Calculated properties

We ran DFT (r2SCAN) on ZrTa$_2$O$_6$ in P4$_2$/mnm, tetragonal and found that its D$_{calc}$ is 8.35 g/cc and its E$_{coh}$ is 7.36 eV per atom.
When Rb$_2$FeF$_6$ in C2/m, monoclinic is calculated with r²SCAN+U, the D$_{calc}$ is 4.00 g/cc and the energy above the convex hull of competing phases is -29 meV atom⁻¹.
We ran DFT (r2SCAN) on LaNiSn in Pnma, orthorhombic and found that its D$_{calc}$ is 7.81 g/cc, its energy above the convex hull of competing phases is -5 meV atom⁻¹, its E$_{coh}$ is 4.60 eV per atom and its DOS(E$_F$) is 0.69 per eV per atom.
When KAgO2 in C2/m is calculated with r²SCAN+rVV10, the D$_{calc}$ is 4.74 g/cc, the energy above the convex hull of competing phases is 17 meV atom⁻¹ and the E$_{coh}$ is 3.25 eV per atom.
We ran DFT (r2SCAN) on La$_2$O$_2$(SO$_4$) in I$\bar{4}$2m, tetragonal and found that its D$_{calc}$ is 5.04 g/cc, its energy above the convex hull of competing phases is 81 meV atom⁻¹ and its E$_{coh}$ is 5.97 eV per atom. Measurements on La2O2(SO4) (C2/c) find a density of 5.56 g/cm³ (directly measured density, not X-ray).
We ran r²SCAN+rVV10 on SrCdSe$_2$ in Pnma, orthorhombic (spin polarization neglected) and found that its D$_{calc}$ is 5.45 g/cc and its E$_{coh}$ is 3.67 eV per atom.
We ran DFT (PBE) on LiGd$_4$Zn in P4/mmm, tetragonal and found that its D$_{calc}$ is 6.95 g/cc, its energy above the convex hull of competing phases is 43 meV atom⁻¹, its E$_{coh}$ is 2.98 eV per atom and its DOS(E$_F$) is 1.12 per eV per atom.
When Sr$_2$FeO$_2$(BO$_3$) in P$\bar{4}$2$_1$m, tetragonal is calculated with r²SCAN+U, the D$_{calc}$ is 4.72 g/cc and the energy above the convex hull of competing phases is 52 meV atom⁻¹.
We ran DFT (r2SCAN) on Nb$_2$MoB$_4$ in Immm, orthorhombic and found that its D$_{calc}$ is 7.56 g/cc, its energy above the convex hull of competing phases is 95 meV atom⁻¹, its E$_{coh}$ is 6.82 eV per atom and its DOS(E$_F$) is 0.33 per eV per atom.
When SmMg3Tl2 in C2/m, #12 is calculated with DFT (r2SCAN), the D$_{calc}$ is 7.18 g/cc, the energy above the convex hull of competing phases is -17 meV atom⁻¹ and the DOS(E$_F$) is 0.33 per eV per atom.
When V$_3$Os$_2$Be$_2$ in Cmm2, orthorhombic is calculated with DFT (r2SCAN), the D$_{calc}$ is 10.70 g/cc, the E$_{coh}$ is 5.65 eV per atom and the DOS(E$_F$) is 0.81 per eV per atom.
We ran r²SCAN+U+rVV10 on RbFeCl4 in P21 and found that its D$_{calc}$ is 2.72 g/cc and its energy above the convex hull of competing phases is -42 meV atom⁻¹.